When Ge1 Si1 Ta1 Zr1 [Pmmm] (at p = 4 GPa) is calculated with DFT (PBE), the DOS within ~0.2 eV of E_F is 0.460 states/eV per atom.
We ran DFT (PBEsol) on Bi2 Ni3 Sn2 [C2/m] (+0.75% biaxial strain parallel to (001)) and found that its DOS within ~0.2 eV of E_F is 0.464 states/eV per atom, its E_strain is 0.887 meV per atom and its avg. in-plane stress (+ = tension) is 1.048 GPa.